First-principles data

Mn₆B₂Si in Immm, #71, Mn-site Ni (3-fold site), sublattice concentration 1/24 by SOGGA (remark: doubtful) => density of states within about 0.4 eV of the Fermi level 1.067 states/eV per atom, spin polarisation near the Fermi level 1.98 %, largest spin moment on one atom 1.066 μB
BaPt3Cu2 in P6/mmm, La substituting for Ba, 1 in 6 by r2SCAN+SOC => density of states within about 0.4 eV of the Fermi level 0.460 states/eV per atom
Hf6CoSe2 in P31m, Te substituting for Se, 1 in 6 by PBEsol => density of states within about 0.4 eV of the Fermi level 0.606 states/eV per atom
SrIr₅Zn₇ in C2, #5, Zn-site Cd (next to 5 Ir, 1 Sr and 4 Zn), sublattice concentration 1/14 by HSE06 => density of states within about 0.4 eV of the Fermi level 0.365 states/eV per atom
Hf3Ta2NbC6 in Pmm2, N substituting for C (site 2 of 6), 8.33% N by PBEsol => density of states within about 0.4 eV of the Fermi level 0.239 states/eV per atom
Zr₂Ni₂P₃ in P1̄, #2, Ni-site Al (site 1 of 2), sublattice concentration 1/8 by r2SCAN => density of states within about 0.4 eV of the Fermi level 0.379 states/eV per atom
Y2Pd2Ga in P4/mbm by PBEsol => density of states within about 0.4 eV of the Fermi level 0.612 states/eV per atom
Hf₂PtS₂Te₄ in Cm, #8 by rev-vdW-DF2 => density of states within about 0.4 eV of the Fermi level 0.283 states/eV per atom
CsCl-type IrAl, Ir-site Au, sublattice concentration 1/16 by SCAN => density of states within about 0.4 eV of the Fermi level 0.328 states/eV per atom
Sc4Ga2CN in P-3m1, neutral N-on-Sc antisite (next to 3 C), 32-atom cell by PBEsol => density of states within about 0.4 eV of the Fermi level 0.585 states/eV per atom
auricupride (AuCu₃), Cu-site Nb, sublattice concentration 1/24 by r2SCAN+SOC => density of states within about 0.4 eV of the Fermi level 0.385 states/eV per atom
NiAs-type NiTe in P63/mmc by r2SCAN => density of states within about 0.4 eV of the Fermi level 0.625 states/eV per atom, shear modulus (Hill average) 31.99 GPa, Young's modulus (Hill average) 87.22 GPa, elastic constant C11 164.9 GPa, elastic constant C12 95.43 GPa, elastic constant C13 72.20 GPa